Computed values

With B3LYP-D4/C-PCM, we obtain for the rupture of the Ge–H bond in GeH(GeH3)2-H (a cluster representing germanium) on reaction with OH⁻ in aqueous medium (no further explicit waters, etchant at 1 mol/L, direct path with no adduct) (remark: this method missed its lab check; rough, as its top isn't a saddle; with so few waters the separated reactants lie too high, so the etchant seems too reactive; ωB97M-V's barriers for Ge and SiGe are far above those from measured etch rates) an increase in Gibbs energy at 25 °C across the pair of points setting the barrier in ωB97M-V of 97.0 kJ/mol.
With RPBE on r²SCAN geometries, we obtain for W substituting for Al at the (110) antiphase boundary in rhodium aluminide (space group Pm-3m) (1/2[1-11] shift, after a sideways translation away from the ideal geometry) (remark: not checked against measurements) a ΔE_seg (site adjacent to the fault plane, nearest position, negative = segregation favored) of -1.194 eV.
Calculations on the gas-phase dissociation AsEt⁺ → As⁺ + C2H5 with ωB97M-V//ωB97X-D3(BJ) (remark: not checked against measurements; an atom's spin-orbit lowering may be too small) yield a dissociation energy (T = 0 K) of 3.54 eV.
Calculations on a Ga atom (bonded to 5 O; 2.41 Å from the defect) at interstitial H (charge +1; as a hydroxyl; nearest metals Zn at 2.3 Å, Ga at 2.4 Å, Zn at 2.7 Å, In at 2.8 Å and Ga at 2.9 Å) in amorphous 3:1:2 indium-gallium-zinc oxide with r²SCAN (remark: such values missed their lab check; a learned potential made the glass) yield a ⁷¹Ga NMR quadrupolar coupling parameter C_Q of -15.1 MHz and an asymmetry parameter η of the electric field gradient tensor of 0.45.
Calculations on Cu(111) with adsorbed W(CO)6 and no other surface species or termination layer (non-dissociative adsorption, θ = 1.14 nm⁻²) with rev-vdW-DF2 (remark: the same calculation in r2SCAN+rVV10 missed its lab check; at best metastable, as a reacted form is lower in r2SCAN+rVV10) yield an energy of adsorption, negative when adsorption is favorable of -0.04 eV.
Calculations on the Sc vacancy on Al/Sc-terminated L12 Al3Sc(100) (ideal cut, lowest-energy termination) with GGA-PBEsol (remark: not checked against measurements) yield an effective formation energy, measured from the perfectly stoichiometric bulk crystal at 300 °C of 0.56 eV.
Calculations on Ni on Mo's site at the 1/2⟨111⟩ 71° mixed dislocation in Mo (space group Im-3m) (Burgers vector 1/2⟨111⟩, line along ⟨111⟩, glide plane (110), one defect per 8.1 Å of line) with GGA-PBEsol (remark: the same calculation in r2SCAN missed its lab check in other metals) yield a defect–dislocation binding energy, positive for attraction of 1.35 eV.
With ωB97M-V//PBE0-D3(BJ), we obtain for the gas-phase reaction Zr(CH3O)(MeCp)2(CH3) → Zr(CH3O)(MeCp)(CH3) + MeCp (remark: not checked against measurements) a molar enthalpy of reaction at 298 K of 387.4 kJ/mol.
Calculations on a Ga atom (with a share of the trapped electrons; neighbours O at 1.84, 1.87 and 1.89 Å; nearest metal In at 2.82 Å; 1.68 Å from the defect) at an O vacancy (charge 0; the missing O was bonded to 1 In and 2 Ga; nearest metals Ga at 1.7 Å, In at 1.9 Å, Ga at 2.4 Å, In at 3.3 Å and Ga at 3.4 Å) in InGaZnO4 (amorphous, quench rate = 3 K/ps) with HSE06 on r²SCAN geometries (remark: such values missed their lab check; a learned potential made the glass; the sign means little, as η is near 1) yield a ⁷¹Ga NMR quadrupolar coupling parameter C_Q of 11.6 MHz and an asymmetry parameter η of the electric field gradient tensor of 0.92.
Calculations on an O vacancy near the interface of amorphous SiO2 on amorphous InGaZnO4 (2.2 Å into the amorphous InGaZnO4 from interface 2, total charge +1, reaction: H in the O vacancy → the vacancy + H on a nearby anion) with HISS (remark: one path at one site in one model; not checked against measurements) yield an Ea (forward) of 1.51 eV.
With scalar-relativistic CCSD(T), we obtain for an isolated pair of neutral Ar and K atoms (lowest electronic state found, classical scattering by the repulsive part of the potential, by centre-of-mass energy) (remark: not checked against measurements) a transport cross section at 100 eV of 3.83 Å², a transport cross section at 300 eV of 2.08 Å², a transport cross section at 1000 eV of 0.919 Å² and a transport cross section at 3000 eV of 0.395 Å².
With r²SCAN, we obtain for Al migration by the interstitial mechanism in TiB2 (space group P6/mmm) a net atomic charge of Al from Bader analysis, lowest-energy state of 1.95 e, a m_Al, lowest-energy state of 0.0 μB, a relaxation volume Ω_rel of the lowest-energy state of 20.4 Å^3, a shortest Al–B interatomic distance in the most stable configuration of 1.94 angstrom and a shortest Al–Ti interatomic distance in the most stable configuration of 2.44 angstrom.